Calculated properties

Compound  Symmetry  Functional  Atomic volume [Å^3/atom]
CuZnPb2O6  R3  GGA-PBEsol  12.2